Compound, Space group, Theory, Lowest optical phonon frequency at Γ (imaginary shown as negative) [cm-1]
TaSi7C2Ge6, Imm2, DFT-r2SCAN, -30.95